Calculations on La8AsP3Se4 in R-3m with r²SCAN+rVV10 yield a ⟨V_Bader⟩(La) of 22.9 Å³, a ⟨V_Bader⟩(As) of 34.0 Å³, a ⟨V_Bader⟩(P) of 32.4 Å³ and a ⟨V_Bader⟩(Se) of 33.7 Å³.
Calculations on AgAl6 in R-3m with DFT (r2SCAN) yield a ⟨V_Bader⟩(Ag) of 19.0 Å³ and a ⟨V_Bader⟩(Al) of 15.6 Å³.
Calculations on Ba2Pt6GaAs in R-3m with DFT (r2SCAN) yield a ⟨V_Bader⟩(Ba) of 25.8 Å³, a ⟨V_Bader⟩(Pt) of 23.1 Å³, a ⟨V_Bader⟩(Ga) of 13.2 Å³ and a ⟨V_Bader⟩(As) of 15.4 Å³.
With DFT (r2SCAN), we obtain for Pr7Co6Al7 in P4/mbm a ⟨V_Bader⟩(Pr) of 22.0 Å³, a ⟨V_Bader⟩(Co) of 21.9 Å³ and a ⟨V_Bader⟩(Al) of 17.7 Å³.
With r²SCAN+U, we obtain for LiFeBO3 in P1 a ⟨V_Bader⟩(Li) of 3.0 Å³, a ⟨V_Bader⟩(Fe) of 10.7 Å³, a ⟨V_Bader⟩(B) of 1.5 Å³ and a ⟨V_Bader⟩(O) of 14.5 Å³.
Calculations on Zr4ZnSnC2 in P-6m2 with DFT (r2SCAN) yield a ⟨V_Bader⟩(Zr) of 14.3 Å³, a ⟨V_Bader⟩(Zn) of 25.0 Å³, a ⟨V_Bader⟩(Sn) of 28.7 Å³ and a ⟨V_Bader⟩(C) of 14.8 Å³.
Calculations on Yb2MgSi2 in P4/mbm with DFT (r2SCAN) yield a ⟨V_Bader⟩(Yb) of 17.4 Å³, a ⟨V_Bader⟩(Mg) of 12.3 Å³ and a ⟨V_Bader⟩(Si) of 30.7 Å³.
Calculations on Na4Ga3Ge3O12(BH4) in P-43n with DFT (r2SCAN) yield a ⟨V_Bader⟩(Na) of 9.2 Å³, a ⟨V_Bader⟩(Ga) of 9.1 Å³, a ⟨V_Bader⟩(Ge) of 8.2 Å³, a ⟨V_Bader⟩(H) of 13.9 Å³, a ⟨V_Bader⟩(B) of 3.7 Å³ and a ⟨V_Bader⟩(O) of 19.0 Å³.
With DFT (r2SCAN), we obtain for TaWMo in Fmm2 a ⟨V_Bader⟩(Ta) of 15.6 Å³, a ⟨V_Bader⟩(W) of 17.4 Å³ and a ⟨V_Bader⟩(Mo) of 16.2 Å³.
Calculations on Cs2TlMnBr6 in Fm-3m with r²SCAN+U+rVV10 yield a ⟨V_Bader⟩(Cs) of 40.2 Å³, a ⟨V_Bader⟩(Tl) of 24.1 Å³, a ⟨V_Bader⟩(Mn) of 11.5 Å³ and a ⟨V_Bader⟩(Br) of 37.9 Å³.
With DFT (r2SCAN), we obtain for CuHgSeCl in Pbam a ⟨V_Bader⟩(Cu) of 15.9 Å³, a ⟨V_Bader⟩(Hg) of 24.7 Å³, a ⟨V_Bader⟩(Se) of 26.1 Å³ and a ⟨V_Bader⟩(Cl) of 28.9 Å³.
With DFT (r2SCAN), we obtain for Sr2RuNbO6 in I4/m a ⟨V_Bader⟩(Sr) of 15.9 Å³, a ⟨V_Bader⟩(Ru) of 11.2 Å³, a ⟨V_Bader⟩(Nb) of 8.8 Å³ and a ⟨V_Bader⟩(O) of 12.3 Å³.
Calculations on Ba5In2Sn in I4/mcm with DFT (r2SCAN) yield a ⟨V_Bader⟩(Ba) of 37.0 Å³, a ⟨V_Bader⟩(In) of 50.9 Å³ and a ⟨V_Bader⟩(Sn) of 70.3 Å³.
Calculations on 2H-SnS2 with r²SCAN+rVV10 yield a ⟨V_Bader⟩(Sn) of 14.4 Å³ and a ⟨V_Bader⟩(S) of 27.4 Å³.
With DFT (r2SCAN), we obtain for ZrAu4 in I4/m a ⟨V_Bader⟩(Zr) of 12.8 Å³ and a ⟨V_Bader⟩(Au) of 19.3 Å³.
With DFT (r2SCAN), we obtain for YMg3Pt in P21/m a ⟨V_Bader⟩(Y) of 17.7 Å³, a ⟨V_Bader⟩(Mg) of 15.6 Å³ and a ⟨V_Bader⟩(Pt) of 46.5 Å³.